reaction Ir(cod)(Cp)* → Ir(cyclo[CCHCHCHCH])(cod)* + H* on Ir(211) precovered with 7.7 NH per nm², 1.82 nm² cell, cod: 1,5-cyclooctadiene | RPBE//rev-vdW-DF2 (remark: the clean surface was searched harder than the layer; the clean surface's value is doubtful; it binds differently on the clean surface; the top lies below the separated reactants or products) | change in transition-state energy from the clean surface, with both energies relative to the gas: 1.72 eV
reaction RuCp2* → Ru(cyclo[CCHCHCHCH])(Cp)* + H* on Ru(10-15) precovered with 8.9 O per nm², cell cross-section 1.69 nm^2 | r2SCAN+rVV10//rev-vdW-DF2 (remark: the same calculation in rev-vdW-DF2 missed its lab check on clean surfaces' barriers; the layer has a lower arrangement that the search missed; the layer rearranges into a higher form than its reference, and a lower one may exist; the search may have missed a lower arrangement of the layer; it binds differently on the clean surface) | change in transition-state energy from the clean surface, with both energies relative to the gas: 1.68 eV
reaction Rh(EtCp)(chd)* → Rh(EtCp)* + chd* on Rh(211) precovered with 7.9 O per nm², 1.78 nm² cell, chd: 1,3-cyclohexadiene | rev-vdW-DF2 (remark: this method missed its lab check on clean surfaces' barriers; the layer rearranges into a higher form than its reference, and a lower one may exist; it binds differently on the clean surface) | change in transition-state energy from the clean surface, with both energies relative to the gas: 2.30 eV